DFT results

1L MoS$_2$ with 1.4 F_S substitutions per nm², recoil ejection of MoF from the surface, MoF kicked as a unit along the outward surface normal, shared ligands included, bound by 5 Mo-S and 2 F-Mo bonds, Mo 1.58 Å below the topmost atom, 1.40 nm² supercell, T = 0 K
functional: r2SCAN
mean length of its Mo–S bonds with the surface prior to the kick: 2.40 Å
mean length of its F–Mo bonds with the surface prior to the kick: 2.38 Å
Mo–F distance inside the group before the recoil kick: 2.16 Å
Q$_{Bader}$(group) before recoil: 0.52 e
Bader charge on the kicked Mo atom before the kick: 1.21 e
mean Bader charge ⟨q_Mo⟩ of its bonding partners before the recoil: 1.18 e